DFT results

compound & symmetry & method & result \\
\hline
Ag2HfTe3 & C2/m & r2SCAN+rVV10 & elastic stiffness C11 86.2 GPa; elastic stiffness C12 29.5 GPa; elastic stiffness C13 19.5 GPa; elastic stiffness C22 75.8 GPa; elastic stiffness C23 31.1 GPa; elastic stiffness C33 66.0 GPa \\
Ba$_{3}$RhCu & No. 11 & r²SCAN & small-sphere absorption in water over the 400–700 nm range 23 μm²/μm³; small-sphere absorption in water over the 700–1350 nm range 7.2 μm²/μm³ \\
Sc3Pd4In & R-3m & r²SCAN & elastic shear modulus 40.4 GPa; tensile modulus 109 GPa; ν 0.35; ρ 7.94 g/cm³; inverse volume compressibility 124 GPa; universal anisotropy factor A$_{U}$ 0.40 \\
In$_{2}$Ta$_{2}$NbSe$_{6}$ & No. 155 & r²SCAN & K$_{0}$ 28 GPa \\
ZrNbGeC & No. 164 & r²SCAN & heat of formation -0.74 eV atom⁻¹ \\
PHSeS & No. 1 & HSE & computed smallest direct gap 0.14 eV; computed E$_{g}$ (with SOC) 0.10 eV; computed minimum vertical band gap in the presence of SOC 0.10 eV \\
Ag3Cl2F & I4/mmm & HSE & computed energy gap 2.09 eV \\
Na3La2PrTe6 & C2/m & r2SCAN+rVV10 & V/N 33.9 Å³/atom \\
Li$_{2}$CeYTe$_{4}$ & No. 10 & r2SCAN+rVV10 & 5p orbital population per Te atom (occupied states) 4.8; centre of gravity of the occupied Te 5p states with respect to the top of the valence band -2.42 eV \\
CaMg$_{8}$Zn$_{4}$ & No. 139 & r²SCAN & interband imaginary permittivity ε″ at 3 eV 6.6; interband imaginary permittivity ε″ at 5 eV 1.7 \\
C18H20CuN4O6 & P-1 & r2SCAN+rVV10 & V/N 9.3 Å³/atom \\
Bi2IrHf4 & I4/mcm & r²SCAN & DOS(E$_{F}$) (with SOC) 0.44 per eV per atom \\
Ba$_{6}$Te$_{3}$SCl$_{2}$ & No. 12 & r2SCAN+rVV10 & computed E$_{g}$ (with SOC) 0.00 eV \\
Ba$_{2}$GaGeP & No. 11 & r2SCAN+rVV10 & Ge quadrupolar coupling constant C$_{Q}$ (absolute value) 18.3 MHz; max. NQR freq. (Ge) 2.84 MHz; principal EFG component V$_{zz}$ at the P site -4.77 ×10²¹ V/m²; asymmetry parameter of the electric field gradient at P 0.86 \\
PbZnInBr$_{5}$ & No. 15 & r2SCAN+rVV10 & V/N 34.4 Å³/atom \\
Pt$_{2}$ZnIn$_{2}$ & No. 164 & r²SCAN & DOS(E$_{F}$) (with SOC) 0.29 per eV per atom \\
Zr$_{3}$Ge$_{2}$ & No. 127 & r²SCAN & interband imaginary permittivity ε″ at 3 eV 14; interband imaginary permittivity ε″ at 5 eV 12 \\
SrCa$_{2}$Mg & No. 99 & r²SCAN & elastic shear modulus 10.3 GPa; tensile modulus 26.3 GPa; ν 0.27; ρ 1.98 g/cm³; inverse volume compressibility 19.0 GPa; universal anisotropy factor A$_{U}$ 2.9 \\
Sr$_{2}$PtCu$_{3}$Sb$_{4}$ & No. 115 & r²SCAN & V/N 22.7 Å³/atom \\
BaSr$_{3}$Pd$_{8}$ & No. 160 & r²SCAN & ω$_{p}$ 2.54 eV; v$_{F}$,rms 4.11 ×10⁵ m/s; ρ$_{0λ}$ product 37.6 ×10⁻¹⁶ Ω m²; minimum plasma frequency 2.52 eV; maximum plasma frequency 2.58 eV; ρ × λ (best axis) 35.4 ×10⁻¹⁶ Ω m² \\
LiCo$_{2}$TeO$_{6}$ & No. 1 & r2SCAN+U & mean Bader charge on lithium atoms 0.91 e; mean Bader charge on cobalt atoms 1.58 e; mean Bader charge on tellurium atoms 3.38 e; mean Bader charge on oxygen atoms -1.24 e \\
NaZnIn(SO$_{4}$)$_{3}$ & No. 161 & r²SCAN & Zn quadrupolar coupling constant C$_{Q}$ (absolute value) 0.397 MHz; max. NQR freq. (Zn) 0.119 MHz; principal EFG component V$_{zz}$ at the In site 0.47 ×10²¹ V/m²; asymmetry parameter of the electric field gradient at In 0.00; In quadrupolar coupling constant C$_{Q}$ (absolute value) 8.78 MHz; max. NQR freq. (In) 1.46 MHz \\
Ba$_{6}$Bi$_{2}$AsP & No. 14 & r2SCAN+rVV10 & electron density-of-states effective mass 0.21 m_0; 300 K effective density of conduction-band states N$_{C}$ 2.5e+18 cm⁻³; energy separation between the two lowest conduction bands 0.50 eV; hole effective mass 1.9 m_0; hole DOS mass m$_{dh}$ 2.9 m_0; effective valence band density of states (300 K) 1.2e+20 cm⁻³ \\
Co$_{2}$GeO$_{3}$ & No. 2 & r2SCAN+U & V/N 12.5 Å³/atom \\